DFT (LDA) gives MgZr3Ir2NiAlGa (space group Pm, no. 6) (remark: doubtful: it includes the strain energy of another functional's geometry) a MgZr3Ir2NiAl2–MgZr3Ir2NiGa2 mixing energy (Amm2 endmembers as reference) of -0.724 meV atom⁻¹.